DFT results

oxygen interstitial close to the amorphous HfO₂/amorphous InGaZnO₄ interface, 5.5 Å deep in the a-HfO₂ layer measured from interface 2, with bonds to 2 Hf and 1 O when charged +2, and to 3 Hf when charged -2
functional: TASK
remark: one site in one model; the defect moves or rebonds away from this site; not converged with the cell's size; its depth differs with its charge; the same calculation in HSE06 missed its lab check
effective U for charge state -1: -0.53 eV